DFT results

1. zinc-blende SZn [F-43m], substitutional Ca impurity at the Zn site (CaZn): DD-RSH-CAM distance from the Ca atom to its nearest neighbour, S (charge +2) 2.59 Å, displacement of the Ca atom from the lattice site (charge +2) 1.51 Å, distance from the Ca atom to its nearest neighbour, S (charge 0) 2.57 Å, displacement of the Ca atom from the lattice site (charge 0) 0.07 Å